{"compound": "ScIn3Al2N6", "space_group": "Cm", "method": "PBEsol", "mean electron effective mass [m_e]": 0.20}
{"compound": "NiCu5", "space_group": "C2/m", "method": "PBE", "remark": "doubtful: it includes the strain energy of another functional's geometry", "formation energy [eV/atom]": 0.03}
{"compound": "Y2Ga4ScAlN8", "space_group": "P3m1", "method": "PBE", "remark": "doubtful: it includes the strain energy of another functional's geometry", "energy of mixing from YGa2AlN4 and YGa2ScN4 in the P3m1 structure [meV/atom]": 5.709}
{"compound": "rhombohedral B₂AsSb", "space_group": "R3m", "system": "(112̄0) surface plane, 3.5 Å thick film", "method": "HSE06", "ionization energy [eV]": 5.66}
{"compound": "orthorhombic InSnO₃Br", "space_group": "Pmmm", "system": "Ga on the Sn site, sublattice concentration 1/4", "method": "PBE", "remark": "doubtful: it includes the strain energy of another functional's geometry", "substitution energy [eV]": 1.13}
{"compound": "ilmenite-type lithium tantalate", "system": "(0001) surface plane, 4.8 Å thick film", "method": "PBE", "mean distance to the nearest neighbour [Å]": 1.941, "distance between the film's outermost nuclei [Å]": 3.135, "shortest distance between two atoms [Å]": 1.937}
{"compound": "trigonal WMoS₃Se", "space_group": "P3m1", "system": "Re on the Mo site, sublattice concentration 1/4", "method": "PET-OMat-S (machine-learned potential)", "remark": "doubtful: it includes the strain energy of another functional's geometry", "substitution energy [eV]": 1.32}
{"compound": "orthorhombic In₂GaAlAs₂P₂", "space_group": "Pmm2", "method": "r²SCAN+D4", "volume [Å³/atom]": 23.9}
{"compound": "monoclinic HfVO₄", "space_group": "P2₁/c", "method": "PBEsol", "remark": "doubtful", "formation energy [eV/atom]": -2.90}
{"compound": "rutile-type zirconia", "system": "(100) surface plane, 9.7 Å thick film", "method": "MACE-MPA-0 (machine-learned potential)", "surface energy [J/m2]": 0.99, "measured": "ZrO2 (monoclinic, P21/c): mean surface energy = 1.9 J/m² (surface enthalpy, derived from calorimetric data)"}
{"compound": "CoPt", "system": "(110) slab, thickness of about 11 Å, with substitution of the outermost Pt by Si", "method": "WC", "net magnetic moment [μB/atom]": 0.79}
{"compound": "trigonal SnGe₂S₃", "space_group": "P3m1", "system": "(112̄0) surface plane, 7.7 Å thick film", "method": "PBEsol", "surface energy [J/m2]": 0.25}